First-principles data

Formula & Symmetry & System & Method & Result \\
\hline
SiC & P63mc & cleavage on the (0001) plane, 6H polytype, cut between atomic planes 1.89 Å apart, with Si outermost on one side and C on the other & r²SCAN & decohesion energy without relaxation at a separation of 1.05 Å beyond the equilibrium interplanar spacing 4.971 J m⁻²; decohesion energy without relaxation at a separation of 1.4 Å beyond the equilibrium interplanar spacing 6.240 J m⁻²; decohesion energy without relaxation at a separation of 1.9 Å beyond the equilibrium interplanar spacing 6.991 J m⁻²; decohesion energy without relaxation at a separation of 2.6 Å beyond the equilibrium interplanar spacing 7.334 J m⁻²; decohesion energy without relaxation at a separation of 3.6 Å beyond the equilibrium interplanar spacing 7.456 J m⁻² \\
zinc sulfide (ZnS) & P6$_3$mc, #186 & cleavage fracture on (0001) planes, wz, cut across a 2.34 Å interplanar spacing, Zn/S terminations on opposite sides & r²SCAN & decohesion energy without relaxation at a separation of 1.05 Å beyond the equilibrium interplanar spacing 1.486 J m⁻²; decohesion energy without relaxation at a separation of 1.4 Å beyond the equilibrium interplanar spacing 1.960 J m⁻²; decohesion energy without relaxation at a separation of 1.9 Å beyond the equilibrium interplanar spacing 2.445 J m⁻²; decohesion energy without relaxation at a separation of 2.6 Å beyond the equilibrium interplanar spacing 2.801 J m⁻²; decohesion energy without relaxation at a separation of 3.6 Å beyond the equilibrium interplanar spacing 3.011 J m⁻² \\
silicon (Si) & P6$_3$/mmc, #194 & cleavage fracture on (0001) planes, hex-diamond structure, cleavage through the 2.37 Å gap between atomic planes & r²SCAN & decohesion energy without relaxation at a separation of 0.15 Å beyond the equilibrium interplanar spacing 0.105 J m⁻²; decohesion energy without relaxation at a separation of 0.3 Å beyond the equilibrium interplanar spacing 0.350 J m⁻²; decohesion energy without relaxation at a separation of 0.45 Å beyond the equilibrium interplanar spacing 0.664 J m⁻²; decohesion energy without relaxation at a separation of 0.6 Å beyond the equilibrium interplanar spacing 1.004 J m⁻²; decohesion energy without relaxation at a separation of 0.8 Å beyond the equilibrium interplanar spacing 1.456 J m⁻²; decohesion energy without relaxation at a separation of 1.05 Å beyond the equilibrium interplanar spacing 1.978 J m⁻² \\